(1̄11) crystal plane of beta-phase ZrF₄, as a surface, reaction Zr(OCH3)3* + F* → Zr vacancy + ZrF(OCH3)3(g) at a top Zr atom (originally bonded to 6 F), in-plane supercell area: 1.80 nm2 by HSE06-D3(BJ)//r2SCAN+rVV10 (remark: not checked against measurements; a state may be metastable) => etch product desorption energy 2.88 eV
interstitial H near the interface of HfSiO4 on Si(001), 0.1 Å into the Si from interface 1, the upper (001) face of Si against HfSiO4, bonded to 1 O at charge +1, bonded to 1 Si at charge -1 by HSE (remark: one site in one model; its rebonding leaves an atom further out short of a bond) => net spin moment of the cell at charge 0 1 Bohr magnetons, d_min of the H atom (bond to Si, q = 0) 1.509 Å, IAO charge of the H atom, charge state 0 -0.07 e, Hirshfeld spin population of the most spin-polarized atom, Si, charge state 0 0.41 Bohr magnetons
gaseous SiMe3(NHMe), name: trimethyl(methylamino)silane by binary-encounter-Bethe (BEB) theory on G0W0 levels//ωB97X-D3(BJ) (remark: not checked against measurements) => total ionisation cross section σ_ion for 10 eV electrons 0.174 Å², total ionisation cross section σ_ion for 12 eV electrons 0.712 Å², total ionisation cross section σ_ion for 15 eV electrons 2.49 Å², total ionisation cross section σ_ion for 20 eV electrons 6.97 Å², total ionisation cross section σ_ion for 30 eV electrons 13.2 Å², total ionisation cross section σ_ion for 50 eV electrons 18.1 Å²
Ge(100)-2×1 with the dangling bond of every dimer atom saturated by one F, etch step (*Ge)2(*GeF)GeF + H2O(g) → (*Ge)2(*GeF)Ge(OH) + HF(g) (H2O replacing F), lateral cell size: 1.28 nm² by HSE06-D3(BJ)//r2SCAN+rVV10 (remark: its k-points omit Γ, so the gap may be too wide) => E_LUMO − E_vac of the slab (after the step, any gaseous product desorbed) -5.48 eV
alpha-alumina in R3̄c, fluorine–chlorine complex (F_O–Cl_O), charge +1, spin 1/2, about C1 symmetry, nucleus: O with 4 Al at 1.83 to 2.04 Å, 2.04 Å from the atom with the most spin by r2SCAN on HSE06 geometries (remark: this charge is never the stable one; in a test radical the isotropic part was over 25% off the all-electron value) => ¹⁷O isotropic hyperfine coupling constant -134 MHz, anisotropic part b of the ¹⁷O hyperfine interaction (A∥ = a_iso + 2b) -10.7 MHz
the second intermediate in the aqueous cleavage of the Ge-Ge bond of Ge(OH)3-GeH3 (a cluster model of germanium) by water (helped by NH3), 3 further explicit waters, etchant at 1 mol/L, associative path; at this point: with the bond broken and a new group on the center by ωB97M-V/SMD//B3LYP-D4 => charge of the central Ge in Knizia's intrinsic atomic orbital scheme 1.78 e, leaving-germanium IAO charge -0.38 e
sinoite (disilicon dinitride oxide), carbon interstitial (Cᵢ), in the energetically most favorable arrangement on its migration route by GGA-PBEsol (remark: a rival form or path lies close; not checked against measurements) => V_rel (q = -2, E_F = VBM) 13.7 Å^3, relaxation volume ΔV_rel of the -2 charge state, Fermi energy at the conduction band edge -7.1 Å^3
β-Si3N4 in P63/m, C on Si's site next to C on Si's site, net spin 0 μB at charge -2 and 1 μB at charge -3, in a metastable form at charge -2 by HSE (remark: it has rearranged away from the named sites; one charge is never the lowest (negative U)) => (2-/3-) thermodynamic transition level above the valence band edge 3.33 eV, (2-/3-) thermodynamic transition level below the conduction band edge 2.44 eV
ordered In₀.₂₅Al₀.₇₅As in P4̄3m, boron interstitial (Bᵢ), alloy with ordered site occupancies by DD-RSH-CAM => d_NN(B–As) at q = +3 2.20 Å, d_NN(B–As) at q = +1 2.00 Å, d_NN(B–Al) at q = -1 2.01 Å
ordered Mg₀.₅Zn₀.₅Se in P4̄m2, antimony substitutional on magnesium (Sb_Mg), alloy with ordered site occupancies by HSE => d_NN(Sb–Se) at q = +3 2.51 Å, distance of the Sb atom from the lattice site, charge +3 0.02 Å, d_NN(Sb–Se) at q = +2 2.63 Å, distance of the Sb atom from the lattice site, charge +2 0.01 Å, d_NN(Sb–Se) at q = +1 2.74 Å, distance of the Sb atom from the lattice site, charge +1 0.02 Å
TiN (titanium nitride) in Fm3̄m, cleavage through a sheet of C on N sites in the (100) plane, C at 2.79 atoms per nm² = 1 per 4 primitive cells of the plane, no net charge, fracture between atomic planes spaced 2.12 Å, Ti+N-terminated on both sides by RPBE on rescaled r2SCAN geometries (remark: not checked against measurements) => change in work of separation per C solute atom vs. the undoped crystal, without surface relaxation 0.31 eV, maximum traction under rigid separation (estimated at the r2SCAN peak-traction opening) 27.6 GPa, relative shift of the maximum traction from the pure-crystal value, estimated at the opening of maximum traction in r2SCAN 2.6 %
4H-silicon carbide in P6₃mc, magnesium–boron complex (Mg_Si–B_Si), 4H polytype, charge +1, spin 1, on the quasi-cubic site of Si and the quasi-cubic site of Si, about C1 symmetry, nucleus: Mg with 4 C at 2.15 to 2.29 Å, part of the defect, 2.15 Å from the atom with the most spin by HSE (remark: the sign means little, as η is near 1) => ²⁵Mg NQCC -3.85 MHz, asymmetry of the EFG tensor 0.97
thermal Cu(hfac)(cod)/Zn(C₂H₅)₂ ALD process for Cu on Cu(111), doses: 10 Pa for 2 s then 100 Pa for 10 s, with 5 s purges, cod: 1,5-cyclooctadiene, hfac: hexafluoroacetylacetonate by a mean-field microkinetic model on r2SCAN+rVV10//rev-vdW-DF2 (worse than guessing on published processes) (remark: this model missed its lab check; the precursor already loosens a ligand as it lands; the model has no sink for the precursor's carbon, so any that stays limits growth; the cycles deposit an excess of the co-reactant's metal, off the film's composition, with solid C favoured; the co-reactant alone keeps depositing its own metal; not yet steady) => net areal density of Cu atoms added per cycle at 100 °C 6.4 atoms/nm²
ordered Hf₀.₅Zr₀.₅O₂ in Pc, tungsten–nitrogen complex (W_Hf–N_O), polar orthorhombic phase, Hf and Zr in alternate (001) planes, charge -1, spin 1, on the O site with 2 Hf and 2 Zr at a mean 2.19 Å, about C1 symmetry, nucleus: Zr with 7 O at 2.04 to 2.25 Å, 3.44 Å from the atom with the most spin by PBEsol on HSE06 geometries => Voronoi spin population of the atom 0.011 electrons
amorphous HfO₂ film on a monolayer of MoS₂, Mo atom (bonded to 5 S at 2.37 to 2.40 Å; 2.3 Å from the defect's centre; 3.0 Å into the monolayer MoS2 from the other interface) at an S vacancy (charge -2; spin moment 2 μB; 1.5 Å into the monolayer MoS2 from the interface) in a stack by HSE06 ΔSCF on HSE06+D3(BJ) geometries (remark: atoms' shifts narrowly missed their lab check; one small model of the interface; the mean of any spin-split line) => E_B(Mo 3d, with defect) − E_B(Mo 3d, same atom without defect) -1.47 eV
EtCp adsorbed on Al-terminated NiAl(100) by RPBE//rev-vdW-DF2 (remark: the same calculation in rev-vdW-DF2 missed its lab check) => E_f (vs. CH₄(g), H₂(g)) 6.82 eV